H at the Σ9 (221)[1-10] symmetric tilt boundary in face-centred cubic Ir, boundary loaded with 1.13 solute atoms per nm²; RPBE (remark: the same calculation in r2SCAN missed its lab check); strongest-binding-site segregation energy, relative to the most stable site in bulk Ir (negative if bound): -0.78 eV